Calculated properties

## ZnBe2SeS2 [Cmc21, #36]
r2SCAN+rVV10 results
formation energy from the elements: -1.05 eV atom⁻¹